DFT results

Na2Lu2S3O [C2]; DFT-PBEsol (remark: doubtful: the cell's symmetry or starting geometry may have kept it from a lower structure); mixing energy relative to NaLuO2 and NaLuS2 in the I41/amd structure: 120.9 meV per atom